Within PBEsol, TaWCN (R3m) is found to have a D(E) averaged from about 0.2 eV below to about 0.2 eV above EF of 0.323 states/eV per atom and a mean carrier speed at the Fermi energy of 6.626 10⁵ m/s.